Computed values

Within B3LYP-D4/C-PCM with no outer waters, aqueous-phase [Y(C₆H₅O₂)(H₂O)₆]2+ (dodecahedral, singlet, ligand bound by 1 phenolic O and 1 phenolic OH, protonated at coordinated phenolic O; ligand, in any protonation state: catecholate) is found to have an yttrium–phenolic O bond length of 2.215 Å, a bond length from Y to the ligand's phenolic OH of 2.461 Å, a r_min(Y–O_water) of 2.407 Å and a longest Y–O(aqua) distance of 2.443 Å.